DFT results

Formula & Case & Functional & Sb 5p share of the extra electron's orbital in the relaxed anion [%] & N 2p share of the extra electron's orbital in the relaxed anion [%] & O 2p share of the extra electron's orbital in the relaxed anion [%] & C 2p share of the extra electron's orbital in the relaxed anion [%] & Root-mean-square radius of the extra electron's orbital in the relaxed anion [Å] \\
\hline
gaseous Sb(NCO)3 & name: tris(isocyanato)antimony & ωB97M-V//ωB97X-D3(BJ) & 79 & 9 & 7 & 5 & 2.1 \\